[GGA-PBEsol] La3Rh2NiSn3 [P-62m, hexagonal]: bulk modulus = 101 GPa
[rev-vdW-DF2] LaGaAl [P63/mmc], Ge substituting for Al, 1 in 8: density of states within about 0.4 eV of the Fermi level = 0.551 states/eV per atom
[HSE] barium bismuth oxide [P-1, triclinic], Ge replacing Bi (site 2 of 2), 1 in every 6 substituted: density of states within about 0.4 eV of the Fermi level = 0.056 states/eV per atom
[AM05] ordered Mg0.5Cd0.25Hg0.25Se [I-42m, tetragonal], Bi replacing Hg, 1 in every 4 substituted (remark: doubtful: it includes the strain energy of another functional's geometry): substitution energy = 1.3 eV
[HSE] CdHg4Zn3Te8 [Cm], Sb substituting for Hg (site 1 of 4), 1 in 12: calculated gap between filled and empty levels = 0.000 eV
[HSE] Cd4ZnS3Se2 [Cm], neutral Cd vacancy (site 2 of 4), 30-atom cell, from the pure elements (remark: doubtful: it includes the strain energy of another functional's geometry): formation energy = 3.7 eV
[HSE] NaAlP2S6 [Fdd2, orthorhombic], neutral Na self-interstitial, 40-site supercell, all Δμ = 0 relative to the elemental phases (remark: doubtful: it includes the strain energy of another functional's geometry): formation energy = 0.1 eV
[HSE] ScRh6As4 [P-6m2, hexagonal], neutral vacancy on the As sublattice (6-fold site), 33-site supercell, all Δμ = 0 relative to the elemental phases (remark: doubtful: it includes the strain energy of another functional's geometry): formation energy = 2.7 eV
[r²SCAN] wolframite indium orthotantalate [P2/c, monoclinic], Ir replacing Ta, 1 in every 4 substituted (remark: doubtful): largest spin moment on one atom = 0.913 μB
[GGA-PBEsol] AlB2PAs2 [Imm2, orthorhombic]: longitudinal speed of sound in a polycrystal = 7.457 km/s, transverse speed of sound in a polycrystal = 4.506 km/s, elastic Debye temperature = 593.4 K
[MS-PBEl] BaPdSn [P2_13, cubic], (110) surface, film thickness 10.0 Å: calculated band gap = 0.0 eV
[HSE] PdAgCu4Sn2 [Pm], neutral Sn-on-Pd antisite, 32-atom cell, from the pure elements (remark: doubtful: it includes the strain energy of another functional's geometry): formation energy = 2.4 eV
[LDA] In3Al2P5 [C2/m], (100) surface, 16.2 Å film (remark: doubtful): density of states within about 0.2 eV of the Fermi level = 0.303 states/eV per atom
[MACE-MPA-0 (machine-learned potential)] ordered Na0.25Li0.75H3Si2O6 [P1, triclinic]: shear modulus (Hill average) = 26.52 GPa, Young's modulus (Hill average) = 63.05 GPa, highest zone-centre vibration of the computed cell = 3552 cm⁻¹, energy of mixing from NaH3Si2O6 and LiH3Si2O6 in the Fdd2 structure = 0.192 meV/atom, Poisson's ratio (Hill average) = 0.189, longitudinal speed of sound in a polycrystal = 5.692 km/s
[WC] Sr4Ni4SbAs3N2 [P1, triclinic] (remark: doubtful: it includes the strain energy of another functional's geometry): formation energy = -0.7 eV per atom
[PBEsol+DMFT] CoPd3Ni3 [Imm2, orthorhombic]: largest lasting moment of a d shell in the paramagnet = 1.733 μB, largest instantaneous moment of a d shell = 1.940 μB